Computed values

MnZn4 (Im-3m), under uniaxial strain of +2% in the [001] direction | DFT-PBEsol (remark: not the ground state) | largest spin moment on one atom 2.778 μB | energy relative to the unstrained cell 0.047 meV/atom | uniaxial stress, positive in tension 0.067 GPa
ordered Ge0.5Si0.5N (P3m1) | PBE+D3(BJ) | lowest optical phonon at the zone centre (negative if imaginary) 146.9 cm⁻¹
HfZr2TiO8 (Cm), -2.4% uniaxial strain along [100] | DFT-r2SCAN | lattice constant a 10.82 Å | lattice constant b 3.978 Å | lattice constant c 7.927 Å | density 5.539 g/cm³ | mean distance to the nearest neighbour 2.009 Å | shortest distance from Ti to its first shell of neighbours 1.937 Å
B20 osmium monosilicide, +1% (111) biaxial strain | B3LYP | calculated smallest direct gap 1.596 eV; vs experimental value: unstrained OsSi (P213): band gap 0.34 eV (direct)
Nb2Ru2TaW (P4mm), +0.75% (110) biaxial strain | DFT-PBEsol | volume 15.9 Å³/atom
stannite CuGaSe4Zn2 (I-42m) | DFT (LDA) | calculated smallest direct gap 0.535 eV
HfO8Ta3 (Pmmm), under uniaxial strain of -4.5% in the [010] direction | DFT-PBEsol | longest distance from O to its first shell of neighbours 2.095 Å | mean transverse strain 1.284 %
HfO4V (Cmmm), uniaxial strain ∥ [100]: +1.6%, transverse dimensions constant | DFT-PBEsol | mean distance to the nearest neighbour 1.969 Å | shortest distance from O to its first shell of neighbours 1.946 Å | longest distance from O to its first shell of neighbours 2.087 Å
gamma-gallium selenide (R3m), -2% (0001) biaxial strain | r²SCAN+D3(BJ) (remark: doubtful) | lattice constant c 24.34 Å | strain normal to the (0001) plane 1.050 %; vs experimental value: unstrained GaSe (hexagonal, c = 23.86 polytype, R3m): a = 3.74, c = 23.86 Å
ZnI2O6 (P21), +1.5% biaxial strain in the (001) plane | DFT-r2SCAN | volume 15.0 Å³/atom
Hf2N4NbTi (Pmn21), (001) plane strained biaxially by +2%, remaining dimensions unchanged | PET-OMAD-S (machine-learned potential) | energy relative to the unstrained cell 15.95 meV/atom | mean in-plane stress, positive in tension 11.44 GPa
NbSe8TiW2 (P3m1) | PBE+D3(BJ) | density 7.708 g/cm³ | mean distance to the nearest neighbour 2.553 Å | lattice constant a 3.352 Å | lattice constant c 25.25 Å | mean distance from the Ti site to its 6 nearest neighbours 2.536 Å